PBEsol gives a (010)-oriented Ti2HfCN2 surface in No. 44 (4.3 Å film) a vacuum work function of 2.81 eV. PBEsol predicts that GaAlAsSb in R3m has a unit cell dimension a of 4.171 Å, a c-axis lattice parameter of 20.48 Å, a crystallographic density Dx of 4.736 g/cc, an average nearest-neighbor distance of 2.508 Å and a separation of the closest pair of atoms of 2.459 Å.